Formula; Symmetry; Method; Average volume per atom [A^3/atom]
YTi₂Pt₉; P4/mmm; DFT-r2SCAN; 15.8